With rev-vdW-DF2, we obtain for monoclinic As₂Te₃ an elastic constant C33 of 46.9 GPa, an elastic constant C44 of 42.1 GPa and an elastic constant C66 of 15.3 GPa.
Calculations on CoP3 (space group Im-3) with MS2 yield an elastic constant C33 of 338 GPa, an elastic constant C44 of 126 GPa and an elastic constant C66 of 126 GPa.